O-site F in amorphous Ga-Zn mixed oxide ([Ga]:[Zn] = 1:1), charge state +1, fluoride ion, bond lengths F–Ga 1.85 Å and F–Zn 2.06 Å by r2SCAN meta-GGA (remark: a learned potential made the glass) → highest defect-mode frequency in the harmonic, fixed-host approximation 477 1/cm, AIM charge q(F) of that atom -0.78 e
interstitial O in amorphous In-Ga oxide (In:Ga = 3:1), charge -2, as an oxide ion, with O bonded to In at 2.10 Å, In at 2.17 Å, In at 2.21 Å, In at 2.31 Å by r2SCAN meta-GGA (remark: a learned potential made the glass) → highest defect-mode frequency in the harmonic, fixed-host approximation 556 1/cm